Simulation summary

Q: What does HSE06 hybrid DFT give for RbZnP in P-6m2, #187?
A: The heat of formation is -0.48 eV/atom.

Q: What does r2SCAN meta-GGA give for Ni5PdGe3 in Amm2?
A: The heat of formation is -0.27 eV/atom.

Task: estimate the HSE06 hybrid DFT result for Ir2Sn3 in C2/c, #15 (remark: doubtful: it includes the strain energy of another functional's geometry).
Answer: heat of formation -0.32 eV/atom

Q: What does r2SCAN+D3(BJ)-ATM+SOC give for TaNbWSi6 in Fmm2, #42 (remark: doubtful: it includes the strain energy of another functional's geometry)?
A: The heat of formation is -0.41 eV/atom.

Task: estimate the DFT (PBEsol) result for LaRh2CoGa4 in R-3m.
Answer: heat of formation -0.62 eV/atom

Q: What does DFT (PBEsol) give for Ni10HgAu in C2/m, #12?
A: The heat of formation is 0.09 eV/atom.

Task: estimate the HSE06 hybrid DFT result for AgHg2AlTe4 in I-42m.
Answer: heat of formation -0.39 eV/atom

Task: estimate the r2SCAN+SOC result for Ti2VSi2Ge in Cmmm, #65 (remark: doubtful: it includes the strain energy of another functional's geometry).
Answer: heat of formation -0.42 eV/atom

Q: What does HSE06 hybrid DFT give for Ca4GeS5 in I4, #79?
A: The heat of formation is -1.86 eV/atom.

Q: What does MS-PBEl give for Hf2VTa6C6 in Immm (remark: doubtful: it includes the strain energy of another functional's geometry)?
A: The heat of formation is -0.59 eV/atom.

Q: What does r2SCAN meta-GGA give for Li2SrAsH in Cmcm, #63?
A: The heat of formation is -0.89 eV/atom.

Q: What does HSE06 hybrid DFT give for SnAu2InBi in P3m1, #156 (remark: doubtful: it includes the strain energy of another functional's geometry)?
A: The heat of formation is -0.01 eV/atom.

Task: estimate the r2SCAN meta-GGA result for W2RuIr4Cu in P3m1, #156.
Answer: heat of formation -0.08 eV/atom

Q: What does PET-MAD-S 1.6 (machine-learned potential) give for Ag3Hg2In3Te8 in P-4, #81?
A: The heat of formation is -0.34 eV/atom.

Task: estimate the DFT-LDA result for Hg2NCl in P6_3/mmc, #194 (remark: doubtful: it includes the strain energy of another functional's geometry).
Answer: heat of formation 0.04 eV/atom

Task: estimate the rVV10 result for NbTe5 in Cmcm, #63.
Answer: heat of formation -0.15 eV/atom

Q: What does r2SCAN meta-GGA give for Ba2MoO4 in I4/mmm, #139?
A: The heat of formation is -2.67 eV/atom.

Q: What does r2SCAN meta-GGA give for Cs2AuCuSe2 in C2/m, #12?
A: The heat of formation is -0.89 eV/atom.

Q: What does HSE06 hybrid DFT give for RbBS2 in R-3c, #167?
A: The heat of formation is -0.96 eV/atom.

Task: estimate the PBEsol+D3(BJ) result for Au3Al3SeS5 in Cm, #8.
Answer: heat of formation -0.75 eV/atom

Task: estimate the DFT (PBEsol) result for BaMg3La2 in P4/mmm, #123.
Answer: heat of formation -0.07 eV/atom

Q: What does HSE06 hybrid DFT give for Cu2HfSSe2 in C2/m, #12?
A: The heat of formation is -0.95 eV/atom.

Q: What does vdW-DF2 give for NbMo2Se6 in Cm, #8 (remark: doubtful: it includes the strain energy of another functional's geometry)?
A: The heat of formation is -0.51 eV/atom.

Q: What does r2SCAN meta-GGA give for Ta2W3Si10 in C2/m, #12?
A: The heat of formation is -0.33 eV/atom.

Q: What does HSE06 hybrid DFT give for MgLaPd in P-62m, #189 (remark: doubtful: it includes the strain energy of another functional's geometry)?
A: The heat of formation is -0.76 eV/atom.

Q: What does r2SCAN meta-GGA give for a sheet of InNbO3 in R-3 (1 layer) (remark: doubtful: it includes the strain energy of another functional's geometry)?
A: The heat of formation is -2.29 eV/atom.

Q: What does DFT (PBEsol) give for Hf3Au2CuAl3 in P-62m, #189?
A: The heat of formation is -0.53 eV/atom.

Task: estimate the r2SCAN+SOC result for LaRu2SiAs in I4mm (remark: doubtful: it includes the strain energy of another functional's geometry).
Answer: heat of formation -0.95 eV/atom

Q: What does PET-OMat-S (machine-learned potential) give for Heusler MnRu2Ga in Fm-3m (remark: not the ground state)?
A: The heat of formation is -0.24 eV/atom.

Task: estimate the PET-MAD-S 1.6+D3(BJ) (machine-learned potential) result for Te2BiAsCl2 in Cm, #8.
Answer: heat of formation -0.57 eV/atom

Task: estimate the PET-OMAD-S (machine-learned potential) result for PtPd4Ag4 in I4/mmm, #139.
Answer: heat of formation -0.02 eV/atom

Task: estimate the r2SCAN+SOC result for Sn5BiSe6 in C2/m, #12 (remark: doubtful: it includes the strain energy of another functional's geometry).
Answer: heat of formation -0.34 eV/atom